DFT results

PBEsol on r2SCAN geometries gives Mo migration by the vacancy mechanism in Ta2N in P-31m (on Ta's site, paired with a vacancy of Ta) (remark: not checked against measurements) a solute-vacancy binding energy (positive if they attract) of 0.24 eV.
r²SCAN gives a Se dopant on an O site in InGaZnO4 in P2/m, #10 (ordered cation arrangement, at the O site with 1 Ga and 3 In nearest neighbours, mean distance 2.15 Å, net magnetization 1 μB in charge state +3 and 0 μB in charge state +2, metastable structure in charge state +2) (remark: it has rearranged away from the named sites; one charge is never the lowest (negative U); an unsure charge correction; one charge would lose its carrier to a band; from an extrapolated curve; such values missed their lab check) a relaxation energy (charge +3, from the geometry of charge +2) of 0.83 eV.
r2SCAN-D4//ωB97X-D3(BJ) gives the gas-phase dissociative ionization e⁻ + (CH2SiCl2)2 → C2H4Cl3Si2 (SMILES Cl[Si]1C[Si](Cl)(Cl)C1) + Cl⁺ + 2 e⁻ (parent molecule: 1,1,3,3-tetrachloro-1,3-disilacyclobutane) (remark: not checked against measurements) a thermochemical threshold energy at 0 K of 17.66 eV.
transition-state theory on r2SCAN+rVV10 predicts that the reaction SiH3* → SiH* + H2(g) (elimination from an adsorbed fragment; the group's H leaves with one of its own H atoms) at two bonded surface atoms (Ge-SiH3 and Ge-H) on otherwise H-covered Si(110) (1.25 nm² cell) (remark: not checked against measurements) has a log10 of the rate constant of crossing the barrier in s⁻¹ (400 °C) of -2.0, a log10 of the rate constant of crossing the barrier in s⁻¹ (600 °C) of 1.6, a log10 of the rate constant of crossing the barrier in s⁻¹ (800 °C) of 3.8 and a log10 of the rate constant of crossing the barrier in s⁻¹ (1000 °C) of 5.4.